{"formula": "MoScO4F", "sg": "C2/m", "case": "(001) facet, thickness t = 14.8 Å", "xc": "r²SCAN", "electron affinity [eV]": 5.09}